First-principles data

tetragonal In2La5Ca (I4/mmm)
functional: GGA-PBEsol
ωln: 6.7 meV
clean-limit London penetration depth: 101 nm
coherence length ξ of the defect-free superconductor: 28 nm
superconducting gap variation over the Fermi surface: 29 %
product λ⟨ω²⟩ of EPC constant and mean square phonon frequency: 68 meV²
depairing critical current density in the clean limit: 36 MA/cm²

orthorhombic BaRa5 (Cmmm)
functional: GGA-PBEsol
ωln: 4.0 meV
product λ⟨ω²⟩ of EPC constant and mean square phonon frequency: 6 meV²

Ca2TlGa (Fm-3m)
functional: GGA-PBEsol
ωln: 7.4 meV
clean-limit London penetration depth: 38 nm
coherence length ξ of the defect-free superconductor: 1276 nm
product λ⟨ω²⟩ of EPC constant and mean square phonon frequency: 63 meV²

tetragonal SrN2 (I4/mmm)
functional: GGA-PBEsol
ωln: 22.6 meV
product λ⟨ω²⟩ of EPC constant and mean square phonon frequency: 505 meV²

LiSn2Se3 (Immm)
functional: GGA-PBEsol
ωln: 10.9 meV
clean-limit London penetration depth: 72 nm
coherence length ξ of the defect-free superconductor: 44 nm
superconducting gap variation over the Fermi surface: 28 %
product λ⟨ω²⟩ of EPC constant and mean square phonon frequency: 162 meV²

hexagonal BeRh6LiP3 (P-6m2)
functional: GGA-PBEsol
ωln: 17.7 meV
product λ⟨ω²⟩ of EPC constant and mean square phonon frequency: 190 meV²

1T-TiTe2 (P-3m1)
functional: GGA-PBEsol
ωln: 14.5 meV
clean-limit London penetration depth: 66 nm
coherence length ξ of the defect-free superconductor: 4550 nm
product λ⟨ω²⟩ of EPC constant and mean square phonon frequency: 117 meV²

1T-Ta2CS2 (P-3m1)
functional: GGA-PBEsol
ωln: 18.9 meV
clean-limit London penetration depth: 61 nm
coherence length ξ of the defect-free superconductor: 470 nm
superconducting gap variation over the Fermi surface: 50 %
product λ⟨ω²⟩ of EPC constant and mean square phonon frequency: 506 meV²

hexagonal OsTc2C (P-6m2)
functional: r²SCAN
ωln: 29.6 meV
intrinsic London penetration depth calculated with r²SCAN: 36 nm
coherence length ξ of the defect-free superconductor calculated with the r2SCAN functional: 1190 nm
twice the first moment of the Eliashberg function α²F(ω) in r2SCAN: 635 meV²

trigonal WNb5 (P-3m1)
functional: GGA-PBEsol
ωln: 14.8 meV
clean-limit London penetration depth: 34 nm
coherence length ξ of the defect-free superconductor: 57 nm
superconducting gap variation over the Fermi surface: 26 %
product λ⟨ω²⟩ of EPC constant and mean square phonon frequency: 285 meV²

tetragonal Ru2RaSb2 (I4/mmm)
functional: GGA-PBEsol
ωln: 9.7 meV
product λ⟨ω²⟩ of EPC constant and mean square phonon frequency: 45 meV²

fcc NbH2
functional: GGA-PBEsol
ωln: 22.8 meV
clean-limit London penetration depth: 39 nm
coherence length ξ of the defect-free superconductor: 1438 nm
product λ⟨ω²⟩ of EPC constant and mean square phonon frequency: 1023 meV²

hexagonal RhH2 (P63mc)
functional: GGA-PBEsol
ωln: 23.4 meV
clean-limit London penetration depth: 41 nm
coherence length ξ of the defect-free superconductor: 4218 nm
product λ⟨ω²⟩ of EPC constant and mean square phonon frequency: 1565 meV²

rhombohedral Be2CuSc (R-3m)
functional: r²SCAN
ωln: 27.3 meV
intrinsic London penetration depth calculated with r²SCAN: 50 nm
coherence length ξ of the defect-free superconductor calculated with the r2SCAN functional: 480 nm
spread of SC gap Δ(k) over the FS, r2SCAN: 33 %
twice the first moment of the Eliashberg function α²F(ω) in r2SCAN: 550 meV²

trigonal Ir3ScLu2 (P-3m1)
functional: GGA-PBEsol
ωln: 10.0 meV
product λ⟨ω²⟩ of EPC constant and mean square phonon frequency: 16 meV²

rhombohedral ScLuS2 (R-3m)
functional: GGA-PBEsol
ωln: 14.8 meV
clean-limit London penetration depth: 39 nm
coherence length ξ of the defect-free superconductor: 127 nm
superconducting gap variation over the Fermi surface: 61 %
product λ⟨ω²⟩ of EPC constant and mean square phonon frequency: 270 meV²